DFT results

With LDA, we obtain for ZnWF₆ [R-3] (remark: doubtful: it includes the strain energy of another functional's geometry) a formation energy per atom of -2.39 eV per atom.
Calculations on Cs₃LuBrCl₅ [P1] with PBEsol+D3 (remark: doubtful: it includes the strain energy of another functional's geometry) yield a formation energy per atom of -2.28 eV per atom.
With RPA@r2SCAN, we obtain for ordered W₀.₅Mo₀.₅Ni [Pm] a formation energy per atom of 0.03 eV per atom.
Calculations on ScAgTe2 [P-3m1] with r2SCAN+rVV10 (remark: doubtful: it includes the strain energy of another functional's geometry) yield a formation energy per atom of -0.93 eV per atom.
Calculations on Na₂In₂SeTe₃ [C2] with optPBE-vdW yield a formation energy per atom of -0.65 eV per atom.
With MACE-MPA-0 (machine-learned potential), we obtain for TiNb₃C₃ [R3m] a formation energy per atom of -0.59 eV per atom.
Calculations on NaLuS₂ [R-3m] with PBEsol yield a formation energy per atom of -1.85 eV per atom.
With PBEsol, we obtain for Ag₂BiSbSe₄ [P2/m] a formation energy per atom of -0.21 eV per atom.
Calculations on MoNiGa [I4mm] with optPBE-vdW yield a formation energy per atom of -0.12 eV per atom.
With HSE06, we obtain for Zr₄PtCu [Cmmm] a formation energy per atom of -0.47 eV per atom.
Calculations on Mg₂Cd₃ZnO₆ [C2] with MACE-MPA-0 (machine-learned potential) yield a formation energy per atom of -1.69 eV per atom.
Calculations on CoCu [Pm-3m] with r2SCAN+rVV10 yield a formation energy per atom of 0.31 eV per atom.
Calculations on AgCuCdPbSe₄ [I-4] with r2SCAN yield a formation energy per atom of -0.36 eV per atom.
Calculations on In4AlSb3P2 [Cm] with PBEsol yield a formation energy per atom of -0.12 eV per atom.
With TPSS, we obtain for CaYPdAg [F-43m] a formation energy per atom of -0.47 eV per atom.
Calculations on CsNaIn₂O₂ [Cm] with r2SCAN+D3(BJ) (remark: doubtful: it includes the strain energy of another functional's geometry) yield a formation energy per atom of -1.19 eV per atom.
With r2SCAN, we obtain for Ti₆PdAu [Pm-3] a formation energy per atom of -0.37 eV per atom.
With LDA, we obtain for C₂Cl₄S₂ [P2₁/c] (remark: doubtful: it includes the strain energy of another functional's geometry) a formation energy per atom of -0.07 eV per atom.
With LDA, we obtain for Mg₂S₃O [P2₁] a formation energy per atom of -1.34 eV per atom.
Calculations on HgZn₂S₃ [Imm2] with r2SCAN yield a formation energy per atom of -0.73 eV per atom.
With r2SCAN, we obtain for ordered Ga₀.₈Al₀.₂N [Imm2] a formation energy per atom of -0.84 eV per atom.
With r2SCAN, we obtain for ordered In₀.₈Al₀.₂P [I-4m2] a formation energy per atom of -0.43 eV per atom.
Calculations on Tl₂MgF₄ [I4/mmm] with r2SCAN yield a formation energy per atom of -2.74 eV per atom.
Calculations on P₂Te₂SeS [P-1] with r2SCAN yield a formation energy per atom of -0.01 eV per atom.
With PET-OMAD-S (machine-learned potential), we obtain for AuAg [Pmmn] a formation energy per atom of -0.03 eV per atom. When Ag0.5Au0.5 (alloy, Fm-3m) is measured, the formation enthalpy is -0.95 kcal/mol (solid solution).
Calculations on HfTi3N2 [Amm2] with r2SCAN yield a formation energy per atom of -1.41 eV per atom.
With PBEsol, we obtain for NbCo₃Si₄ [R3] a formation energy per atom of -0.46 eV per atom.
With MACE-MPA-0 (machine-learned potential), we obtain for ZnCdGa₄O₈ [C2/m] a formation energy per atom of -1.76 eV per atom.
With PBEsol, we obtain for K5AuBi2 [R-3m] a formation energy per atom of -0.40 eV per atom.
Calculations on ordered Mg₀.₅Zn₀.₅Te [Pmn2₁] with OFR2 yield a formation energy per atom of -0.69 eV per atom.
With PBEsol, we obtain for Y₆Sb₃TeSe₂ [C2/m] a formation energy per atom of -1.46 eV per atom.
Calculations on LiMg [P-6m2] with OFR2 yield a formation energy per atom of -0.03 eV per atom.